Crystal	Symmetry	Case	Theory	Remark	Result
TlBiS2	R-3m	-	r2SCAN+rVV10	-	square root of the per-axis mean-square displacement (MSD) of Tl at 0 K 0.045 angstrom; square root of the per-axis mean-square displacement (MSD) of Bi at 0 K 0.037 angstrom; square root of the per-axis mean-square displacement (MSD) of S at 0 K 0.058 angstrom
TiNbSbO6	No. 2	-	r2SCAN	-	static ε_r 45.8
Y3O4Br	No. 63	-	r2SCAN	-	electron Fröhlich coupling constant 2.35; e⁻ polaron binding energy 115 meV; polaron mass for electrons 0.75 m_0; Fröhlich coupling constant α for holes 4.91; binding energy of the hole polaron 250 meV; average LO phonon energy 47 meV
SrTaSbO6	No. 163	-	r2SCAN	-	(∂E_g/∂T)_V at 300 K -0.87 meV/K; electron-phonon zero-point renormalization of the band gap (fixed lattice) -585 meV; electron-phonon renormalization of the band gap at 300 K (fixed lattice) -741 meV
anti-bixbyite Be3N2	-	holes	HSE06+SOC	-	S at carrier concentration 1e+18 cm⁻³ and T = 600 K 728 uV/K; S at carrier concentration 1e+19 cm⁻³ and T = 600 K 530 uV/K; S at carrier concentration 1e+20 cm⁻³ and T = 600 K 333 uV/K; S at carrier concentration 1e+21 cm⁻³ and T = 600 K 148 uV/K
Cs2UO2Se2	No. 12	300 K	r2SCAN+rVV10	-	phononic part of the thermal conductivity for heat flow along the crystallographic a axis 1.3 W/m·K; b-direction phonon thermal conductivity k_ph 2.2 W/m·K; lattice thermal conductivity along the c axis 1.0 W/m·K
Mg3HgS4	No. 215	electrons	HSE06+SOC	-	S at carrier concentration 1e+18 cm⁻³ and T = 900 K -452 uV/K; S at carrier concentration 1e+19 cm⁻³ and T = 900 K -259 uV/K; S at carrier concentration 1e+20 cm⁻³ and T = 900 K -101 uV/K
K2MoO2S2	No. 15	holes	HSE06+SOC	-	S at carrier concentration 1e+18 cm⁻³ and T = 900 K 732 uV/K; S at carrier concentration 1e+19 cm⁻³ and T = 900 K 533 uV/K; S at carrier concentration 1e+20 cm⁻³ and T = 900 K 335 uV/K; S at carrier concentration 1e+21 cm⁻³ and T = 900 K 133 uV/K
K2NaInP2	Ibam	-	r2SCAN+SOC	-	intrinsic electrical conductivity divided by the relaxation time at 900 K 0.00030 ×10¹⁸ per Ω m s
double perovskite Cs2NaLaCl6	-	-	r2SCAN+rVV10	-	NN Na–Cl separation 2.69 angstrom; NN La–Cl separation 2.76 angstrom; NN Cs–Cl separation 3.85 angstrom
Ca2VO4Cl	No. 57	600 K	r2SCAN	-	phononic part of the thermal conductivity for heat flow along the crystallographic a axis 1.1 W/m·K; b-direction phonon thermal conductivity k_ph 1.7 W/m·K; lattice thermal conductivity along the c axis 1.3 W/m·K
MnSc2Se2S2	No. 8	-	r2SCAN and PBEsol+U	signs depend on the cell's orientation	piezoelectric coefficient d31 0.9 pC/N; piezoelectric coefficient d32 1.2 pC/N; piezoelectric coefficient d33 -1.3 pC/N; piezoelectric coefficient d35 -2.6 pC/N
C40 CrSi2	-	-	r2SCAN	signs depend on the cell's orientation	electronic EO coefficient r41^el 0.00 pm/V
CdI2	R-3m	at 300 K	r2SCAN+rVV10	-	frequency below which phonons contribute 50% of κ_L 27 cm⁻¹; frequency below which phonons contribute 90% of κ_L 62 cm⁻¹
AgCO3	No. 15	300 K	r2SCAN	-	frequency below which phonons contribute 50% of κ_L 56 cm⁻¹; frequency below which phonons contribute 90% of κ_L 143 cm⁻¹
Sr4BiO7	No. 4	-	r2SCAN	-	phonon cutoff frequency 630 cm⁻¹; highest zone-center longitudinal optical phonon frequency 624 cm⁻¹; mean vibrational frequency 253 cm⁻¹; first-moment Debye temperature 486 K; maximum phonon gap 22 cm⁻¹; ZPVE 47.1 meV/atom